Calculated properties

β-Si3N4(10-10) functionalized with NH2 at 4.5/nm² and NH at 4.5/nm², band of the rock of NH2 bonded to Si (6 modes per cell), supercell cross-section 1.3 nm² / r2SCAN+rVV10 (remark: such values missed their lab check in r2SCAN+rVV10) / harmonic wavenumber of the band's lowest mode: 928 cm-1 / harmonic wavenumber of the band's highest mode: 945 cm-1
α-quartz SiO2(0001) with 9.7 geminal silanols per nm², band of the bend of OH bonded to Si (mixed with the antisymmetric Si-O stretch of OH bonded to Si; motion of the slab's own bonds; the lower in wavenumber of 2 such; 5 modes per cell), 1.4 nm² cell / r2SCAN+rVV10 (remark: such values missed their lab check in r2SCAN+rVV10) / harmonic wavenumber of the band's lowest mode: 999 cm-1 / harmonic wavenumber of the band's highest mode: 1016 cm-1
otherwise hydrogen-saturated 2×1 silicon (001) surface, band of the umbrella of SiH3 bonded to Ge (2 modes per cell) at the reacting site after the step Si2H6(g) → SiH3* + SiH3* (at the two atoms of one dimer (bare Ge and bare Ge)), supercell cross-section 2.4 nm² / r2SCAN+rVV10 (remark: the product may have lower forms) / harmonic wavenumber of the band's lowest mode: 846 cm-1 / harmonic wavenumber of the band's highest mode: 865 cm-1 / harmonic wavenumber (as seen by a field normal to the surface): 865 cm-1 / harmonic wavenumber (as seen by a field parallel to the surface): 846 cm-1
Ge(100)-(2×1), with one OH and one H on each dimer, and every OH on the same side of the row, band of the rock of CH3 bonded to Si (mixed with the antisymmetric Si-C stretch of CH3 bonded to Si; the 2nd highest in wavenumber of 3 such; 2 modes per cell) at the reacting site after the step O-H* + SiMe3(NMe2) → O-SiMe3* + HNMe2, 1.3 nm² cell / r2SCAN+rVV10 (remark: the product may have lower forms) / harmonic wavenumber of the band's lowest mode: 752 cm-1 / harmonic wavenumber of the band's highest mode: 759 cm-1